Simulation summary

## Ti2CCl2 (R-3m)
HSE06 hybrid DFT results
theoretical bandgap energy: 0.00 eV

## C4H12Cl2PdS2 (P21/c)
r2SCAN+rVV10 results
theoretical bandgap energy: 2.34 eV

## LaAs2P3 (P21/m)
r2SCAN meta-GGA results
theoretical bandgap energy: 0.00 eV

## C12H9GdN2O8 (Cc)
r2SCAN+rVV10 results
theoretical bandgap energy: 2.43 eV

## Sr(NO3)2 (Pa-3)
HSE06 hybrid DFT results
theoretical bandgap energy: 5.88 eV

## MgRu2Zn (P4mm)
HSE06 hybrid DFT results
theoretical bandgap energy: 0.00 eV

## Ga5P3Te2S (Pmm2)
HSE06 hybrid DFT results
theoretical bandgap energy: 1.66 eV

## C11H16N2O4S (P21)
r2SCAN+rVV10 results
theoretical bandgap energy: 2.75 eV